Simulation summary

gas-phase reaction InH2(NHMe) → InH + MeNH2 by CCSD(T)//PBE0-D3(BJ) (remark: not checked against measurements) -> 298 K reaction enthalpy 15.2 kJ mol⁻¹
homogeneous gas reaction RhCl(PF3)2 + H → Rh(PF3)2 + HCl (abstraction by H) by CCSD(T)//ωB97X-D3(BJ) (remark: the same calculation in ωB97M-V missed its lab check on transition metals' reaction enthalpies) -> ΔHr(T = 298 K) -63.3 kJ mol⁻¹
gas-phase reaction AlMe2(OMe) → AlHMe2 + HCHO by r2SCAN-D4//PBE0-D3(BJ) (remark: not checked against measurements) -> 298 K reaction enthalpy 234.1 kJ mol⁻¹
gas-phase reaction SiH3(iBu) → SiH2 + isobutane by CCSD(T)//PBE0-D3(BJ) -> 298 K reaction enthalpy 216.8 kJ mol⁻¹
gas-phase reaction MgBr2 + H2O → MgBr(OH) + HBr by r2SCAN-D4//PBE0-D3(BJ) (remark: not checked against measurements) -> 298 K reaction enthalpy 81.3 kJ mol⁻¹
the gas-phase reaction SnMe3(NEt2) → SnMe3(NHEt) + C2H4 by r2SCAN-D4//PBE0-D3(BJ) (remark: not checked against measurements) -> 298 K reaction enthalpy 80.1 kJ mol⁻¹
gas-phase oxidative addition Rh(MeCp) + Si2H6 → Rh(MeCp)(SiH3)2 by PBE0-D3(BJ)//ωB97X-D3(BJ) (remark: the same calculation in ωB97M-V missed its lab check on transition metals' reaction enthalpies) -> ΔHr(T = 298 K) -223.5 kJ mol⁻¹
gas-phase protolysis Rh(acac)(cod) + CH3OH → Rh(CH3O)(cod) + Hacac, Hacac: acetylacetone (enol), acac: acetylacetonate, cod: 1,5-cyclooctadiene by PBE0-D3(BJ)//ωB97X-D3(BJ) (remark: the same calculation in ωB97M-V missed its lab check on transition metals' reaction enthalpies) -> ΔHr(T = 298 K) 123.0 kJ mol⁻¹
gas-phase abstraction Ru(EtCp)(dmpd) + OH → Ru(CH3C(CH2)CHC(CH2)CH2)(EtCp) + H2O, dmpd: 2,4-dimethylpentadienyl by r2SCAN-D4//ωB97X-D3(BJ) (remark: the same calculation in ωB97M-V missed its lab check on transition metals' reaction enthalpies) -> ΔHr(T = 298 K) -98.4 kJ mol⁻¹
gas-phase reaction Zn(C2H5)(acac) → Zn(acac) + C2H5, acac: acetylacetonate by r2SCAN-D4//PBE0-D3(BJ) (remark: not checked against measurements) -> ΔHr(T = 298 K) 261.4 kJ mol⁻¹
homogeneous gas reaction HfCl4 + SiCl3 → HfCl3 + SiCl4 (abstraction route) by CCSD(T)//ωB97X-D3(BJ) (remark: the same calculation in ωB97M-V missed its lab check on transition metals' reaction enthalpies; strong spin-orbit coupling is left out) -> ΔHr(T = 298 K) 43.6 kJ mol⁻¹
gas-phase reaction Co(tmeda)Cl2 → Co(CH3N(CH2)CH2CH2N(CH3)CH3)Cl + HCl, tmeda: tetramethylethylenediamine by ωB97M-V//PBE0-D3(BJ) (remark: not checked against measurements; a ground state's spin is unsure) -> ΔHr(T = 298 K) 264.1 kJ mol⁻¹